Calculated properties

| compound | system | method | remark | s-orbital spin population in the atom's PAW sphere [electrons] | p-electron spin moment of the atom within its PAW sphere [electrons] |
|---|---|---|---|---|---|
| amorphous InGaZnO4 (cooled at 270 K/ps) | O atom (neighbours Ga at 1.80 Å (which has 3 O), Zn at 1.94 Å (5 O), In at 2.11 Å (6 O); 2.75 Å from the defect) at an O vacancy (charge +1; the missing O was bonded to 1 In, 1 Ga and 2 Zn; nearest metals Ga at 1.8 Å, Zn at 2.1 Å, In at 2.3 Å, Zn at 2.7 Å and Ga at 3.5 Å) | DFT-r2SCAN | a learned potential made the glass; it may ionize in a larger cell; this form is never the stable one in HSE06 | 0.005 | 0.073 |